ordered CsPbBr1.5Cl1.5 in No. 69 | MACE-MPA-0+D3(BJ) (machine-learned potential) (remark: doubtful: the cell and its end members may not have kept one structure) | energy of mixing from CsPbBr3 and CsPbCl3 in the Pm-3m structure 1.116 meV/atom